{"compound": "CoZn5Zr", "space_group": "P4/mmm, #123", "method": "DFT-r2SCAN", "unit-cell parameter a [Å]": 4.183, "unit-cell edge length c [Å]": 6.235, "density [g/cm^3]": 7.260, "mean nearest-neighbour (NN) spacing [Å]": 2.543}